compound  symmetry  system  method  remark  result
Fe$_5$Cu$_2$Ni  R-3m  -  DFT-PBEsol  -  crystallographic density D$_x$ 8.566 g/cm³; mean distance to the closest neighbouring atom 2.439 angstrom; unit-cell edge length a 3.995 angstrom; lattice parameter c 19.56 angstrom; mean first-shell distance at the Fe site 2.563 angstrom
L12 CoPt$_3$  -  +2% biaxial strain in the (110) plane  DFT-PBEsol  -  crystallographic density D$_x$ 18.61 g/cm³; mean distance to the closest neighbouring atom 2.667 angstrom; d$_{min}$(Co–first shell) 2.667 angstrom; distance from cobalt to the furthest atom in its first coordination sphere 2.760 angstrom; strain component in the direction normal to (110) -1.457 %
Nb$_2$MoReSe$_8$  P3m1  -  r2SCAN+rVV10  -  crystallographic density D$_x$ 7.095 g/cm³; mean distance to the closest neighbouring atom 2.558 angstrom; unit-cell edge length a 3.408 angstrom; lattice parameter c 25.59 angstrom; mean Se-site bond distance (CN = 3) 2.559 angstrom
PbSi$_5$CGe$_5$  P3m1  -  DFT-r2SCAN  -  crystallographic density D$_x$ 4.794 g/cm³; mean distance to the closest neighbouring atom 2.310 angstrom; unit-cell edge length a 3.874 angstrom; lattice parameter c 19.26 angstrom; mean Pb-site bond distance (CN = 4) 2.622 angstrom
Sn$_9$C$_7$  P3m1  -  r2SCAN+rVV10  -  crystallographic density D$_x$ 6.676 g/cm³; mean distance to the closest neighbouring atom 2.178 angstrom; unit-cell edge length a 3.228 angstrom; lattice parameter c 31.77 angstrom; mean first-shell distance at the Sn site 2.834 angstrom
ScInS$_3$  P2/m  -  DFT-HSE06  -  crystallographic density D$_x$ 2.954 g/cm³; mean distance to the closest neighbouring atom 2.399 angstrom; unit-cell edge length a 5.821 angstrom; b-axis length 4.035 angstrom; lattice parameter c 12.26 angstrom; lattice parameter β (conventional cell) 90.75 deg
PtAl$_4$Sn  P4/mmm  -  DFT-r2SCAN  -  crystallographic density D$_x$ 5.916 g/cm³; mean distance to the closest neighbouring atom 2.590 angstrom; unit-cell edge length a 4.254 angstrom; lattice parameter c 6.542 angstrom; mean Sn-site bond distance (CN = 8) 2.840 angstrom
CoCu$_2$Ni$_2$  I4mm  -  DFT-PBEsol  -  crystallographic density D$_x$ 9.393 g/cm³; mean distance to the closest neighbouring atom 2.443 angstrom; unit-cell edge length a 2.466 angstrom; lattice parameter c 17.64 angstrom; mean Cu-site bond distance (CN = 12) 2.488 angstrom
KAlSeS  P-1  P-1 order with 43% unlike pairs  DFT-HSE06  -  crystallographic density D$_x$ 2.503 g/cm³; mean distance to the closest neighbouring atom 2.540 angstrom; unit-cell edge length a 7.649 angstrom; b-axis length 7.656 angstrom; lattice parameter c 8.221 angstrom
CoPtCu$_6$  P-6m2  -  DFT-r2SCAN  -  crystallographic density D$_x$ 10.92 g/cm³; mean distance to the closest neighbouring atom 2.551 angstrom; unit-cell edge length a 5.153 angstrom; lattice parameter c 4.201 angstrom; mean Cu-site bond distance (CN = 12) 2.574 angstrom
La$_2$PtLi  Pmc2$_1$  -  DFT-r2SCAN  -  crystallographic density D$_x$ 7.493 g/cm³; mean distance to the closest neighbouring atom 2.871 angstrom; unit-cell edge length a 4.658 angstrom; b-axis length 6.252 angstrom; lattice parameter c 7.303 angstrom; mean Li-site bond distance (CN = 9) 3.127 angstrom
CsLaCdSe$_3$  Cmcm  -  DFT-HSE06  -  crystallographic density D$_x$ 4.920 g/cm³; mean distance to the closest neighbouring atom 2.885 angstrom; unit-cell edge length a 4.457 angstrom; b-axis length 16.20 angstrom; lattice parameter c 11.62 angstrom
VPb$_2$  Fddd  -  DFT-r2SCAN  -  crystallographic density D$_x$ 11.57 g/cm³; mean distance to the closest neighbouring atom 2.863 angstrom; unit-cell edge length a 5.704 angstrom; b-axis length 9.697 angstrom; lattice parameter c 19.31 angstrom; mean V-site bond distance (CN = 10) 2.903 angstrom
Ni$_2$Cu$_4$Al  C2/m  -  DFT-PBEsol  -  crystallographic density D$_x$ 8.320 g/cm³; mean distance to the closest neighbouring atom 2.457 angstrom; unit-cell edge length a 10.46 angstrom; b-axis length 2.611 angstrom; lattice parameter c 6.198 angstrom; lattice parameter β (conventional cell) 110.1 deg
Ta2ReS4Se2  P3m1  -  r2SCAN+D3(BJ)  -  crystallographic density D$_x$ 7.628 g/cm³; mean distance to the closest neighbouring atom 2.478 angstrom; unit-cell edge length a 3.335 angstrom; lattice parameter c 18.85 angstrom; mean Re-site bond distance (CN = 6) 2.501 angstrom
CoPt$_2$Pd$_5$  I4/mmm  spins alternating (110) planes  DFT-r2SCAN  doubtful: the cells may be in different spin or electronic states, so their differences needn't come from the stated change  crystallographic density D$_x$ 13.93 g/cm³; mean distance to the closest neighbouring atom 2.706 angstrom